{"compound": "HfZrO4 (hafnium zirconium oxide)", "space_group": "Pc", "system": "Ga–La complex (Ga(Hf)–La(Zr)), polar orthorhombic phase, Hf and Zr in alternate (001) planes, charge -1, spin 1/2, about C1 symmetry, nucleus: Zr with 7 O at 2.05 to 2.30 Å, 2.15 Å from the atom with the most spin", "method": "PBEsol on HSE06 geometries", "remark": "this charge is never the stable one; the isotropic part lacks core polarization", "Zr-91 spin-dipolar hyperfine constant A_dip (A∥ = A_iso + 2A_dip) [MHz]": -0.40}
{"compound": "monoclinic ZrO2", "space_group": "P21/c", "system": "Ca on Zr's site next to interstitial H, charge 0, spin 1/2, about C1 symmetry, nucleus: Zr with 7 O at 2.05 to 2.32 Å, 2.14 Å from the atom with the most spin", "method": "DD-PBE0 on HSE06 geometries", "remark": "this charge is never the stable one; the isotropic part lacks core polarization", "Zr-91 spin-dipolar hyperfine constant A_dip (A∥ = A_iso + 2A_dip) [MHz]": 0.43}